InGaSSe [P-6m2] was studied in SevenNet-l3i5+D3(BJ) (machine-learned potential), where its softest optical mode frequency at q = 0 (negative if unstable) equals 15.97 cm^-1.
BCT-ZnO (+2% [001] uniaxial strain) was studied in DFT-PBE, where its calculated direct band gap equals 0.784 eV. Experiment gives unstrained ZnO (P63mc) a band gap of 3.35 eV (300 K).
SnCSi2O8 [C2] (+3% equibiaxial strain in (010), other strain components zero) was studied in DFT-PBE, where its nearest-neighbor distance averaged over all atoms equals 1.568 Å, its shortest Sn–neighbor distance in the first coordination shell equals 1.965 Å and its maximum first-shell bond length around tin equals 1.990 Å.
cubic LiI was studied in DFT-r2SCAN, where its G_Hill equals 14.04 GPa, its VRH-averaged elastic modulus E equals 34.50 GPa, its second-order elastic constant C11 equals 37.44 GPa, its second-order elastic constant C12 equals 13.06 GPa and its second-order elastic constant C44 equals 15.43 GPa. Measurements on it find a shear modulus of 10.89 GPa (rock salt, single crystal, 295 K, Hill average of single-crystal constants, ultrasonic pulse), a Young's modulus of 27.45 GPa (NaCl structure, polycrystal, 298 K, Voigt-Reuss-Hill average of single-crystal constants, from single-crystal elastic constants), a C11 of 29.07 GPa (NaCl type, single crystal, 295 K), a C12 of 14 GPa (rock salt, single crystal) and a C44 of 13.5 GPa (rock salt, single crystal).
BaSrTi2O6 [Pmm2] (at 3 GPa) was studied in DFT-PBEsol, where its maximum first-shell bond length around barium equals 2.836 Å and its volume change equals -1.876 %.
WRh [Pm-3m] was studied in DFT-r2SCAN (remark: doubtful: the cell isn't fully relaxed), where its density of electronic states g(E) within roughly 0.2 eV on either side of the Fermi level equals 0.533 states/eV per atom and its Fermi-surface average of vF equals 8.547 10⁵ m/s.
Within DFT-r2SCAN, Y2InN3 [P-3m1] is found to have an average electron effective mass of 0.44 m_e.
Pb2TiSnO6 [P4/mmm] was studied in PBEsol+U (remark: doubtful), where its directionally averaged hole effective mass (harmonic mean) equals 1.465 m_e.
Within DFT-PBEsol, ordered Zr0.5Ti0.5Se2 [P-4m2] (pressurized to 3 GPa) (remark: doubtful) is found to have a density of electronic states g(E) within roughly 0.2 eV on either side of the Fermi level of 0.140 states/eV per atom.
Within DFT-r2SCAN, In2GaAlAs4 [P-4m2] is found to have a bulk elastic modulus of 66 GPa.
Within DFT-PBE, wurtzite BeSe [P63mc] (+1.5% biaxial strain in the (0001) plane) is found to have an atomic volume of 17.7 Å³ per atom.
Within DFT-PBEsol, gamma′-Ni3Al is found to have an enthalpy of formation of -0.45 eV atom⁻¹. Experimentally, it has a formation enthalpy of -153 kJ/mol, or -0.397 eV/atom (298 K, Knudsen effusion mass spectrometry).